HSE06 on r2SCAN geometries predicts that an O atom (bonded to 1 Ga and 3 Zn; 3.06 Å from the defect) at interstitial H (charge -1; as H on metal; nearest metals Zn at 1.6 Å, Zn at 1.6 Å, In at 2.7 Å, Zn at 3.1 Å and Zn at 3.2 Å) in amorphous oxide with a metal composition of In:Ga:Zn = 1:3:6 (remark: such values missed their lab check; a learned potential made the glass; usually not the lowest form at this charge; includes a lasting rearrangement of the glass) has a ¹⁷O C_Q of 2.14 MHz.
r2SCAN with semicore states gives an O atom (bonded to 1 In and 3 Zn at 1.93 to 2.14 Å) in non-crystalline In-Zn oxide of metal composition In:Zn = 1:5 (quenched structure 2, no defects) (remark: such values missed their lab check; a learned potential made the glass) a ¹⁷O C_Q of 1.62 MHz.
LAK on r2SCAN geometries predicts that an O atom (bonded to 3 Ga at 1.85 to 1.94 Å) in amorphous Ga2O3 (defect-free, quenched sample 2) (remark: such values missed their lab check; a learned potential made the glass) has a ¹⁷O C_Q of 5.07 MHz.
LAK on r2SCAN geometries gives an O atom (bonded to 1 In and 2 Ga; 3.76 Å from the defect) at an O vacancy holding one H (charge -1; as H on metal; the missing O was bonded to 3 In and 1 Zn; nearest metals Zn at 1.6 Å, In at 1.9 Å, In at 2.4 Å, In at 2.4 Å and Ga at 3.5 Å) in amorphous InGaZnO4 (remark: such values missed their lab check; a learned potential made the glass; metals trap two of the electrons, and in HSE06 such forms are almost never as stable as charge +1) a ¹⁷O C_Q of 3.67 MHz.
LAK on r2SCAN geometries predicts that an O atom (bonded to 1 In and 3 Zn; 3.19 Å from the defect) at an O vacancy (charge +2; the missing O was bonded to 1 In, 1 Ga and 2 Zn; nearest metals Zn at 1.9 Å, Ga at 2.0 Å, In at 2.0 Å, Zn at 2.7 Å and Zn at 3.7 Å) in amorphous oxide with a metal composition of In:Ga:Zn = 2:1:1 (remark: such values missed their lab check; a learned potential made the glass; includes a lasting rearrangement of the glass) has a ¹⁷O C_Q of 1.22 MHz.
HSE06 on r2SCAN geometries predicts that an O atom (bonded to 4 In; 2.71 Å from the defect) at interstitial H (charge +1; as a hydroxyl; nearest metals Zn at 2.2 Å, In at 2.6 Å, In at 2.7 Å, In at 2.8 Å and In at 2.9 Å) in amorphous oxide with a metal composition of In:Ga:Zn = 10:1:1 (remark: such values missed their lab check; a learned potential made the glass) has a ¹⁷O C_Q of -2.11 MHz.
DFT-r2SCAN gives an O atom (bonded to 2 In and 2 Zn; 3.99 Å from the defect) at interstitial H (charge +1; as a hydroxyl; nearest metals Ga at 2.4 Å, Zn at 2.5 Å, Ga at 3.2 Å, In at 3.3 Å and In at 3.6 Å) in amorphous oxide with a metal composition of In:Ga:Zn = 1:1:2 (remark: such values missed their lab check; a learned potential made the glass) a ¹⁷O C_Q of 2.22 MHz and an asymmetry parameter η of the electric field gradient tensor of 0.67.
DFT-r2SCAN predicts that an O atom (bonded to 3 Zn; 3.12 Å from the defect) at an O vacancy (charge 0; the missing O was bonded to 2 Ga and 2 Zn; nearest metals Ga at 1.4 Å, Ga at 1.6 Å, Zn at 2.1 Å, Zn at 2.6 Å and Ga at 3.4 Å) in non-crystalline Ga-Zn oxide of metal composition Ga:Zn = 2:1 (remark: such values missed their lab check; a learned potential made the glass) has a ¹⁷O C_Q of 5.05 MHz and an asymmetry parameter η of the electric field gradient tensor of 0.24.
DFT-r2SCAN predicts that an O atom (bonded to 1 Ga and 2 Zn at 1.78 to 1.93 Å) in non-crystalline Ga-Zn oxide of metal composition Ga:Zn = 1:2 (quenched structure 2, no defects) (remark: such values missed their lab check; a learned potential made the glass) has a ¹⁷O C_Q of 5.13 MHz and an asymmetry parameter η of the electric field gradient tensor of 0.65.
LAK on r2SCAN geometries gives an O atom (bonded to 1 In, 1 Ga and 2 Zn; 3.41 Å from the defect) at an O vacancy (charge +2; the missing O was bonded to 1 In, 1 Ga and 1 Zn; nearest metals In at 2.8 Å, Zn at 2.9 Å, Ga at 3.1 Å, In at 3.3 Å and Ga at 3.5 Å) in amorphous oxide with a metal composition of In:Ga:Zn = 2:3:1 (remark: such values missed their lab check; a learned potential made the glass; includes a lasting rearrangement of the glass) a ¹⁷O C_Q of 1.56 MHz.
HSE06 on r2SCAN geometries predicts that an O atom (bonded to 1 Ga and 3 Zn; 3.92 Å from the defect) at interstitial H (charge -1; as a hydroxyl; nearest metals Zn at 2.3 Å, In at 2.6 Å, Ga at 2.7 Å, In at 2.8 Å and Ga at 2.8 Å) in amorphous oxide with a metal composition of In:Ga:Zn = 1:1:4 (remark: such values missed their lab check; a learned potential made the glass; it may ionize in a larger cell; metals trap two of the electrons, and in HSE06 such forms are almost never as stable as charge +1; the sign means little, as η is near 1) has a ¹⁷O C_Q of -3.48 MHz.
HSE06 on r2SCAN geometries gives an O atom (bonded to 1 In and 2 Ga at 1.86 to 2.15 Å) in non-crystalline In-Ga oxide of metal composition In:Ga = 1:5 (quenched structure 1, no defects) (remark: such values missed their lab check; a learned potential made the glass) a ¹⁷O C_Q of 6.86 MHz.
HSE06 on r2SCAN geometries predicts that an O atom (bonded to 1 In and 3 Zn; 3.15 Å from the defect) at an O vacancy holding one H (charge +1; as H on metal; the missing O was bonded to 1 In and 3 Zn; nearest metals Zn at 1.9 Å, Zn at 1.9 Å, Zn at 2.5 Å, In at 2.7 Å and In at 3.3 Å) in amorphous In-Zn oxide (In:Zn = 1:3) (remark: such values missed their lab check; a learned potential made the glass; the structure isn't a minimum in HSE06) has a ¹⁷O C_Q of -3.17 MHz.
HSE06 on r2SCAN geometries predicts that an O atom (bonded to 1 In, 1 Ga and 1 Zn; 3.07 Å from the defect) at interstitial H (charge -1; as a hydroxyl; nearest metals Ga at 2.7 Å, Zn at 2.7 Å, In at 2.9 Å, In at 2.9 Å and In at 3.1 Å) in amorphous oxide with a metal composition of In:Ga:Zn = 2:2:1 (remark: such values missed their lab check; a learned potential made the glass; metals trap two of the electrons, and in HSE06 such forms are almost never as stable as charge +1) has a ¹⁷O C_Q of -4.53 MHz.
HSE06 on r2SCAN geometries gives an O atom (neighbours Ga at 1.89 Å (which has 4 O), Zn at 1.90 Å (4 O), In at 2.17 Å (4 O), In at 2.36 Å (6 O); 2.44 Å from the defect) at interstitial H (charge -1; as H on metal; nearest metals Zn at 1.9 Å, In at 2.0 Å, In at 2.2 Å, Zn at 3.2 Å and Ga at 3.3 Å) in amorphous oxide with a metal composition of In:Ga:Zn = 5:1:6 (remark: such values missed their lab check; a learned potential made the glass; usually not the lowest form at this charge) a ¹⁷O C_Q of 3.19 MHz and an asymmetry parameter η of the electric field gradient tensor of 0.19.
HSE06 on r2SCAN geometries gives an O atom (bonded to 1 In, 1 Ga and 2 Zn; 3.06 Å from the defect) at interstitial H (charge +1; as a hydroxyl; nearest metals Zn at 2.2 Å, Ga at 2.5 Å, Ga at 2.8 Å, Zn at 2.8 Å and In at 3.0 Å) in amorphous oxide with a metal composition of In:Ga:Zn = 3:1:2 (remark: such values missed their lab check; a learned potential made the glass) a ¹⁷O C_Q of 2.60 MHz.
LAK on r2SCAN geometries gives an O atom (bonded to 1 In, 1 Ga and 2 Zn; 3.08 Å from the defect) at an O vacancy holding one H (charge -1; as H on metal; the missing O was bonded to 1 Ga and 2 Zn; nearest metals Zn at 2.0 Å, Zn at 2.0 Å, Ga at 2.1 Å, In at 2.6 Å and Ga at 3.3 Å) in amorphous oxide with a metal composition of In:Ga:Zn = 5:1:3 (remark: such values missed their lab check; a learned potential made the glass; metals trap two of the electrons, and in HSE06 such forms are almost never as stable as charge +1) a ¹⁷O C_Q of -4.37 MHz.
DFT-r2SCAN predicts that an O atom (bonded to 4 In; 3.52 Å from the defect) at an O vacancy (charge 0; the missing O was bonded to 4 In; nearest metals In at 2.0 Å, In at 2.0 Å, In at 2.4 Å, In at 2.7 Å and In at 4.0 Å) in amorphous In2O3 (remark: such values missed their lab check; a learned potential made the glass; it may ionize in a larger cell) has a ¹⁷O C_Q of -2.33 MHz and an asymmetry parameter η of the electric field gradient tensor of 0.66.
HSE06 on r2SCAN geometries gives an O atom (bonded to 2 In and 2 Zn at 2.01 to 2.26 Å) in non-crystalline In-Zn oxide of metal composition In:Zn = 2:1 (quenched structure 2, no defects) (remark: such values missed their lab check; a learned potential made the glass; the sign means little, as η is near 1) a ¹⁷O C_Q of -2.44 MHz.
DFT-r2SCAN predicts that an O atom (bonded to 3 In and 1 Zn; 3.11 Å from the defect) at an O vacancy (charge +2; the missing O was bonded to 1 In and 2 Zn; nearest metals In at 2.4 Å, Zn at 2.4 Å, Zn at 2.7 Å, In at 3.6 Å and In at 3.7 Å) in non-crystalline In-Zn oxide of metal composition In:Zn = 5:1 (remark: such values missed their lab check; a learned potential made the glass) has a ¹⁷O C_Q of -1.98 MHz and an asymmetry parameter η of the electric field gradient tensor of 0.57.
DFT-r2SCAN predicts that an O atom (bonded to 3 In and 1 Ga at 1.94 to 2.25 Å) in amorphous oxide with a metal composition of In:Ga:Zn = 4:1:1 (quenched structure 1, no defects) (remark: such values missed their lab check; a learned potential made the glass) has a ¹⁷O C_Q of 1.64 MHz and an asymmetry parameter η of the electric field gradient tensor of 0.35.
LAK on r2SCAN geometries gives an O atom (bonded to 2 In, 1 Ga and 1 Zn; 3.92 Å from the defect) at an O vacancy holding one H (charge -1; as H on metal; the missing O was bonded to 3 In; nearest metals In at 1.8 Å, In at 1.9 Å, In at 2.1 Å, Ga at 3.5 Å and In at 3.7 Å) in amorphous In-Ga-Zn oxide (In:Ga:Zn = 3:1:1) (remark: such values missed their lab check; a learned potential made the glass; it may ionize in a larger cell; metals trap two of the electrons, and in HSE06 such forms are almost never as stable as charge +1; the sign means little, as η is near 1) a ¹⁷O C_Q of 1.77 MHz.
LAK on r2SCAN geometries gives an O atom (bonded to 3 In and 1 Zn; 3.10 Å from the defect) at an O vacancy (charge 0; the missing O was bonded to 1 In, 1 Ga and 2 Zn; nearest metals Ga at 1.7 Å, In at 1.9 Å, Zn at 2.0 Å, Zn at 2.6 Å and Ga at 2.8 Å) in amorphous oxide with a metal composition of In:Ga:Zn = 2:1:3 (remark: such values missed their lab check; a learned potential made the glass; it may ionize in a larger cell) a ¹⁷O C_Q of 2.71 MHz.